Within r2SCAN+rVV10, trigonal V2Tl4O7 (P-3m1) is found to have an incompressibility of 42 GPa.
VMo3 (P4/mmm) was studied in r2SCAN meta-GGA, where its incompressibility equals 257 GPa.